DFT results

* NaTaI₆ in C2/m, biaxially strained by +1% in the (010) plane: rev-vdW-DF2 energy relative to the unstrained cell 0.644 meV/atom, mean in-plane stress, positive in tension 0.288 GPa
* SnMoS₄, ultrathin sheet, both in-plane lattice constants changed by +1.6%: GGA-PBEsol energy relative to the unstrained cell 3.682 meV/atom, mean in-plane stress, positive in tension 1.222 N/m
* KCNS in Pbcm, uniaxial strain ε = +3% along [100]: GGA-PBEsol energy relative to the unstrained cell 1.015 meV/atom, uniaxial stress, positive in tension 0.586 GPa
* 36H-silicon carbide, biaxially strained by +1% in the (0001) plane, cell otherwise fixed: GGA-PBEsol energy relative to the unstrained cell 3.839 meV/atom, mean in-plane stress, positive in tension 5.824 GPa
* K₂Ga₂As₃ in P2₁/c, uniaxial strain ∥ [100]: +2.25%, transverse dimensions constant: PET-OMAD-S (machine-learned potential) energy relative to the unstrained cell 2.502 meV/atom, uniaxial stress, positive in tension 1.343 GPa
* Pd₈Sn₃ in C2/m, uniaxial strain ε = +3% along [100]: GGA-PBEsol energy relative to the unstrained cell 3.352 meV/atom, uniaxial stress, positive in tension 2.281 GPa
* Ag4Co3IrTe8 in R-3m, -2% biaxial strain in the (0001) plane: HSE energy relative to the unstrained cell 8.598 meV/atom, mean in-plane stress, positive in tension -2.659 GPa
* V2WN3 in P3, +1% biaxial strain in the (0001) plane: CHGNet 0.3.0 (machine-learned potential) energy relative to the unstrained cell 2.921 meV/atom, mean in-plane stress, positive in tension 1.699 GPa
* Rh3Zn in Imm2, +1.5% biaxial strain in the (100) plane: r²SCAN (remark: doubtful) energy relative to the unstrained cell 8.102 meV/atom
* kawazulite (Bi₂Te₂Se), uniaxial strain ε = +3% along [112̄0]: rVV10 energy relative to the unstrained cell 4.423 meV/atom, uniaxial stress, positive in tension 1.371 GPa
* diyttrium carbide electride in R3̄m, +3.38% [112̄0]/[0001] shear strain: PET-MAD-S 1.6 (machine-learned potential) energy relative to the unstrained cell 0.744 meV/atom, shear stress 0.348 GPa
* Rb2Si2Se5 in C2/c, -1.2% biaxial strain in the (001) plane: PET-OMat-S (machine-learned potential) energy relative to the unstrained cell 0.498 meV/atom, mean in-plane stress, positive in tension -0.195 GPa